First-principles data

| Formula | Theory | Length of the reacting Nb–F bond in the first reactant [angstrom] | MBO of the reacting Nb–F bond in reactant 1 | Atomic charge of Nb in the first reactant from Hirshfeld population analysis [e] | H–Cl interatomic distance for the bond undergoing reaction in the second reactant [angstrom] | BO_Mayer(H–Cl) of the reacting bond in reactant 2 |
|---|---|---|---|---|---|---|
| gas-phase reaction NbClF$_{4}$ + HCl → NbCl$_{2}$F$_{3}$ + HF | ωB97X-D3(BJ) | 1.84 | 0.97 | 1.06 | 1.28 | 0.99 |